Simulation summary

r2SCAN molecular dynamics run on ruthenium (0001) (clean starting surface, added hydrogen coverage 4.0 nm⁻²), recoil ejection of H from the surface, outermost H atom with 3 H-Ru bonds to the surface, recoil along the outward surface normal, 0.76 nm² cell, 0 K (remark: this method missed its lab check on differences between elements' cohesive energies; from the kinematics of one elastic head-on hit from behind, so not a sputtering threshold) finished: E_min for He ions to deliver the threshold recoil = 4.71 eV, E_min for Ne ions to deliver the threshold recoil = 16.7 eV, E_min for Ar ions to deliver the threshold recoil = 31.5 eV, E_min for Kr ions to deliver the threshold recoil = 64.4 eV, E_min for Xe ions to deliver the threshold recoil = 100 eV, incident e⁻ energy at the onset of ejection by direct momentum transfer = 1.39 keV
r2SCAN molecular dynamics run on OH/H-terminated Si(100)-(2×1) (one of each per dimer, all OH on the same side of the row) after replacement of 0.8 OH per nm² by F, recoil ejection of F from the surface, F knocked outward at 0° to the surface normal, starting 0.59 Å below the highest atom, 1 F-Si bond to the substrate, 1.18 nm² supercell at 0 K (remark: this method missed its lab check on differences between elements' cohesive energies; from the kinematics of one elastic head-on hit from behind, so not a sputtering threshold) finished: E_min for He ions to deliver the threshold recoil = 11.5 eV, E_min for Ne ions to deliver the threshold recoil = 6.62 eV, E_min for Ar ions to deliver the threshold recoil = 7.57 eV, E_min for Kr ions to deliver the threshold recoil = 11.0 eV, E_min for Xe ions to deliver the threshold recoil = 15.0 eV, incident e⁻ energy at the onset of ejection by direct momentum transfer = 54.4 keV
r2SCAN molecular dynamics run on initially bare W(110), then modified (added F: 7.1 per nm²), recoil ejection of F from the surface, kick along the outward normal to the F atom, which has 2 F-W bonds to the surface and is outermost, 0.85 nm² cell at 0 K (remark: this method missed its lab check on differences between elements' cohesive energies; from the kinematics of one elastic head-on hit from behind, so not a sputtering threshold) finished: E_min for He ions to deliver the threshold recoil = 9.29 eV, E_min for Ne ions to deliver the threshold recoil = 5.35 eV, E_min for Ar ions to deliver the threshold recoil = 6.12 eV, E_min for Kr ions to deliver the threshold recoil = 8.87 eV, E_min for Xe ions to deliver the threshold recoil = 12.1 eV, incident e⁻ energy at the onset of ejection by direct momentum transfer = 44.3 keV
r2SCAN molecular dynamics run on bare amorphous HfO2, recoil ejection of O from the surface, outermost O atom with 2 O-Hf bonds to the surface, recoil along the outward surface normal, 1.19 nm² cell, 0 K (remark: not checked against measurements; a learned potential made the glass; from the kinematics of one elastic head-on hit from behind, so not a sputtering threshold) finished: E_min for He ions to deliver the threshold recoil = 15.9 eV, E_min for Ne ions to deliver the threshold recoil = 10.3 eV, E_min for Ar ions to deliver the threshold recoil = 12.5 eV, E_min for Kr ions to deliver the threshold recoil = 18.9 eV, E_min for Xe ions to deliver the threshold recoil = 26.3 eV, incident e⁻ energy at the onset of ejection by direct momentum transfer = 69.5 keV
r2SCAN molecular dynamics run on initially bare Cu(111), then modified (added F: 4.6 per nm²), recoil ejection of F from the surface, kick along the outward normal to the F atom, which has 3 F-Cu bonds to the surface and is outermost, 0.66 nm² cell at 0 K (remark: this method missed its lab check on differences between elements' cohesive energies; the fragment may still share charge with the slab where its flight was stopped; from the kinematics of one elastic head-on hit from behind, so not a sputtering threshold) finished: E_min for He ions to deliver the threshold recoil = 7.23 eV, E_min for Ne ions to deliver the threshold recoil = 4.16 eV, E_min for Ar ions to deliver the threshold recoil = 4.76 eV, E_min for Kr ions to deliver the threshold recoil = 6.90 eV, E_min for Xe ions to deliver the threshold recoil = 9.41 eV, incident e⁻ energy at the onset of ejection by direct momentum transfer = 34.8 keV
r2SCAN molecular dynamics run on monolayer of MoS2, with one top S in 16 missing, recoil ejection of S from the surface, kick along the outward normal to the S atom, which has 3 S-Mo bonds to the surface and is outermost, 1.40 nm² cell at 0 K (remark: not checked against measurements; from the kinematics of one elastic head-on hit from behind, so not a sputtering threshold) finished: E_min for He ions to deliver the threshold recoil = 16.3 eV, E_min for Ne ions to deliver the threshold recoil = 6.78 eV, E_min for Ar ions to deliver the threshold recoil = 6.51 eV, E_min for Kr ions to deliver the threshold recoil = 8.03 eV, E_min for Xe ions to deliver the threshold recoil = 10.2 eV, incident e⁻ energy at the onset of ejection by direct momentum transfer = 86.6 keV
r2SCAN molecular dynamics run on α-cristobalite SiO2(101) with 4.9 OCH3 per nm², recoil ejection of H from the surface, hydrogen at the very top of the slab, attached through 1 H–C bond, recoiling perpendicularly outward, 0 K, 1.63 nm² cell (remark: not checked against measurements; from the kinematics of one elastic head-on hit from behind, so not a sputtering threshold) finished: E_min for He ions to deliver the threshold recoil = 7.51 eV, E_min for Ne ions to deliver the threshold recoil = 26.7 eV, E_min for Ar ions to deliver the threshold recoil = 50.3 eV, E_min for Kr ions to deliver the threshold recoil = 103 eV, E_min for Xe ions to deliver the threshold recoil = 160 eV, incident e⁻ energy at the onset of ejection by direct momentum transfer = 2.22 keV
r2SCAN molecular dynamics run on Si0.5Ge0.5(100)-(2×1), with one H on each dimer atom, then modified (added HF: 0.8 per nm²), recoil ejection of H from the surface, kick along the outward normal to the H atom, which has 1 H-Ge bond to the surface and is outermost, 1.22 nm² cell at 0 K (remark: not checked against measurements; from the kinematics of one elastic head-on hit from behind, so not a sputtering threshold) finished: E_min for He ions to deliver the threshold recoil = 5.05 eV, E_min for Ne ions to deliver the threshold recoil = 17.9 eV, E_min for Ar ions to deliver the threshold recoil = 33.8 eV, E_min for Kr ions to deliver the threshold recoil = 69.0 eV, E_min for Xe ions to deliver the threshold recoil = 107 eV, incident e⁻ energy at the onset of ejection by direct momentum transfer = 1.49 keV